DFT results

[HSE] O_i near the SiO2/GaN interface, both polar faces of GaN, 0.2 Å into the GaN from interface 1, the Ga face, (0001), of GaN against SiO2, bonded to 4 Ga at charge +2, bonded to 3 Ga at charge -2 (remark: one site in one model; shallow levels aren't counted; includes a wider rearrangement of the stack; the defect moves or rebonds away from this site; its depth differs with its charge): q(EF = E_VBM), GaN = 2 e, q(EF = E_CBM), GaN = -2 e
[PBEsol on r2SCAN geometries] orthorhombic MoN (molybdenum mononitride) in Pnma, Cr_i migration, a > c > b (remark: not checked against measurements; the perfect host can distort, which makes this less sure): migration energy along [010] = 4.10 eV, upper limit of the migration energy within the (001) plane = 4.19 eV, upper-bound activation energy for migration in three dimensions = 4.39 eV, dissolution energy of Cr at the rate-limiting saddle point (reference: bulk chromium) = 8.13 eV
[harmonic transition-state theory on r2SCAN+rVV10//rev-vdW-DF2] the reaction TaHCp2(NH)* + H* → TaCp2(NH)* + H2* on N-terminated ε-TaN(10-11) (remark: the same calculation in rev-vdW-DF2 missed its lab check on barriers; the barrier may be far too high, as the path may not begin at the reactant's lowest pose; the path's real top is probably higher; probably too high; only an estimate, as no saddle converged; a reactant or product has no intact minimum): common logarithm of the rate constant of the forward reaction in s⁻¹ per site, at 200 °C and unit coverages = -5.4, common logarithm of the rate constant of the forward reaction in s⁻¹ per site, at 300 °C and unit coverages = -1.6, common logarithm of the rate constant of the forward reaction in s⁻¹ per site, at 400 °C and unit coverages = 1.2
[HSE] interstitial O near the interface of amorphous HfO2 on amorphous InGa3Zn2O8, 0.3 Å into the amorphous InGa3Zn2O8 from interface 1, bonded to 1 O + 2 Zn at charge +1, bonded to 2 Hf + 2 Zn at charge -2 (remark: one site in one model; this method missed its lab check): Fermi-contact term A_iso for O-17, atom of highest spin density, q = -1 = -65.6 MHz